{"formula": "rhombohedral Hf4N3", "sg": "R3m, No. 160", "case": "Te at infinite dilution", "xc": "DFT-r2SCAN", "solution energy of Te on the Hf site [eV]": 0.65, "heat of solution of tellurium on the hafnium sublattice at the solubility limit [eV]": 1.95, "volume change per Te atom substituting for Hf [Å^3]": 7.2}